First-principles data

Within r2SCAN, AlPdNi4P (P4/mmm, #123) is found to have a mean Bader basin volume (Ni) of 11.8 Å³, a mean Bader basin volume (Pd) of 17.7 Å³, a mean Bader basin volume (Al) of 5.8 Å³ and a mean Bader basin volume (P) of 12.5 Å³.
Within r²SCAN shifted to the HSE06 gap, NpMnLi2S4 (P2/m, #10) is found to have a calculated onset above band gap of 0.25 eV, an onset of direct absorption at 10 per μm of 2.32 eV, a direct absorption at 589 nm of 6.2 per μm and an efficiency of an ideal solar cell 0.5 μm thick by direct absorption of 19.9 %.
Within r2SCAN, RuGaSbO6 (P42nm, #102) is found to have a distance to the next valence band of its spin of 0.28 eV.
Cu5TiSc4 (P4/mmm, #123) was studied in r2SCAN, where its reflectance (450 nm) equals 32 %, its reflectance (550 nm) equals 39 %, its reflectance (633 nm) equals 48 % and its reflectance (650 nm) equals 49 %.
In5Ga5Sn (P-6m2) was studied in r2SCAN, where its reflectance (450 nm) equals 88 %, its reflectance (550 nm) equals 88 %, its reflectance (633 nm) equals 87 % and its reflectance (650 nm) equals 87 %.
Within r2SCAN, MgSr2O2Cl2 (I4/mmm, #139) is found to have a calculated band gap of 4.34 eV.
PuAuBr4 (C2/c, #15) was studied in r²SCAN+rVV10, where its nearest neighbours (Au–Br) equals 2.41 Å and its nearest neighbours (Pu–Br) equals 2.87 Å.
Within r2SCAN, PdCu3Zn4 (I4/mmm) is found to have a mean Bader charge (Pd) of -0.60 e, a mean Bader charge (Cu) of -0.12 e and a mean Bader charge (Zn) of 0.24 e.
Sc3Se4 (R-3m, #166) was studied in r²SCAN+rVV10, where its shear modulus equals 21.4 GPa, its Young's modulus equals 54.9 GPa, its Poisson ratio equals 0.28, its density equals 4.62 g/cm³, its hydrostatic bulk modulus equals 39.2 GPa and its universal anisotropy index equals 3.0.
Y4SiSe3 (I4/mmm, #139) was studied in r2SCAN, where its nearest neighbours (Y–Si) equals 2.80 Å and its nearest neighbours (Y–Se) equals 2.89 Å.
Within r²SCAN+rVV10, EuFr2Br4 (I4/mmm, #139) is found to have a site moments (Eu) of 6.87 μB.
Within r2SCAN, AlZn5Mg6 (Cmmm, #65) is found to have a nearest neighbours (Mg–Zn) of 2.78 Å and a nearest neighbours (Mg–Al) of 2.88 Å.
Ir3Rh2Y2B4 (Fmmm, #69) was studied in r2SCAN, where its states at the Fermi level per eV per atom of its element (Y 4d) equals 0.70, its states at the Fermi level per eV per atom of its element (Rh 4d) equals 0.20, its states at the Fermi level per eV per atom of its element (Ir 5d) equals 0.25 and its states at the Fermi level per eV per atom of its element (B 2p) equals 0.15.
Within r²SCAN+rVV10, Au4GeBi5 (C2/m, #12) is found to have an interband ε2 (3 eV) of 13 and an interband ε2 (5 eV) of 4.3.
Pb4Zr3TiO12 (Pm) was studied in r2SCAN, where its energy above hull equals 31 meV/atom, its cohesive energy equals 6.02 eV/atom, its density equals 7.84 g/cm³ and its formation energy with spin-orbit coupling equals -2.601 eV/atom.
Within r2SCAN, Sn2O(SO4) (P-421c) is found to have a field gradient Vzz (S) of 1.50 ×10²¹ V/m², a field gradient's asymmetry (S) of 0.58, a quadrupole coupling size (S) of 2.51 MHz and a highest NQR line (S) of 1.32 MHz.